Formula & Space group & System & Theory & Remark & ΔE$_{f}$ [eV] \\
\hline
monoclinic Cd$_{3}$SSe$_{3}$Zn & Pm & neutral Zn vacancy ($\mathrm{V_{Zn}}$), 32-atom supercell, elemental reference states & r2SCAN+D4 & doubtful: it includes the strain energy of another functional's geometry & 3.86 \\
rhombohedral Ca$_{3}$CoO$_{6}$Rh & R$\bar{3}$c & neutral Ca-on-Co antisite ($\mathrm{Ca_{Co}}$), 44-atom supercell, elemental reference states & hybrid DFT (HSE06) & doubtful: it includes the strain energy of another functional's geometry & -2.35 \\
orthorhombic La$_{2}$OS$_{2}$ & Ibam & neutral La self-interstitial ($\mathrm{La_{i}}$), 30-atom supercell, elemental reference states & rVV10 & doubtful: it includes the strain energy of another functional's geometry & 3.26 \\
TiMn12 & C2/m & neutral Mn vacancy (12-fold site), 26-atom cell, Ti-rich & DFT (LDA) & doubtful: it includes the strain energy of another functional's geometry & 2.10 \\
Cd6ZnS2Se5 & R3m & neutral Cd vacancy (site 5 of 6), 42-atom cell, from the pure elements & DFT (LDA) & doubtful: it includes the strain energy of another functional's geometry & 3.96 \\
cubic HfV$_{4}$Zr & F$\bar{4}$3m & neutral Zr vacancy ($\mathrm{Vac_{Zr}}$), 24-atom supercell, elemental reference states & DFT (LDA) & doubtful: it includes the strain energy of another functional's geometry & 4.04 \\
triclinic SbSi$_{2}$Te$_{3}$Y$_{6}$ & P$\bar{1}$ & neutral Y vacancy ($\mathrm{V_{Y}}$) (next to 3 Si and 3 Te), 36-atom supercell, elemental reference states & PET-OMAD-S (machine-learned potential) & - & 4.34 \\
pyrite-type cadmium peroxide & - & neutral O vacancy ($\mathrm{V_{O}}$), cadmium-rich, 24 atoms/cell & AM05 & doubtful: it includes the strain energy of another functional's geometry & -0.29 \\
cubic Fe$_{3}$Sn$_{7}$ & Im$\bar{3}$m & neutral interstitial B atom ($\mathrm{B_{i}}$), iron-rich, 40 atoms/cell & hybrid DFT (HSE06) & doubtful: it includes the strain energy of another functional's geometry & 0.97 \\
rhombohedral Ca$_{4}$In$_{3}$ & R$\bar{3}$ & neutral Ca vacancy ($\mathrm{V_{Ca}}$) (next to 8 Ca and 6 In), indium-rich, 28 atoms/cell & hybrid DFT (HSE06) & doubtful: it includes the strain energy of another functional's geometry & -0.41 \\
Ba2In5Al3 & P-4m2 & neutral Al vacancy (5-fold site), 30-atom cell, from the pure elements & hybrid DFT (HSE06) & doubtful: it includes the strain energy of another functional's geometry & 0.91 \\
orthorhombic CdSeTeZn & I2$_{1}$2$_{1}$2$_{1}$ & neutral Te vacancy ($\mathrm{V_{Te}}$) (site 2 of 2), 32-atom supercell, elemental reference states & r2SCAN+SOC & doubtful: it includes the strain energy of another functional's geometry & 2.93 \\